Within r2SCAN meta-GGA, BaInPdCd (R3m) is found to have a V/N of 29 Å3/atom.